Simulation summary

| crystal | system | method | remark | segregation energy at the preferred site with respect to the substitutional position in bulk Ru (negative = exothermic) [eV] |
|---|---|---|---|---|
| In at the (10-11)[1-210] symmetric tilt grain boundary in hcp Ru | one solute atom per 0.66 nm² | RPBE | the same calculation in r2SCAN missed its lab check | -0.34 |